Calculated properties

formula	space group	theory	remark	volume per atom [Å³ per atom]
HfZr₂Ru₃	P4/mmm	MACE-MPA-0 (machine-learned potential)	-	17.4
H₃OCl	R3m	DFT-LDA	doubtful: it relaxed to a cell whose proportions differ from the given one's by over 8%	9.9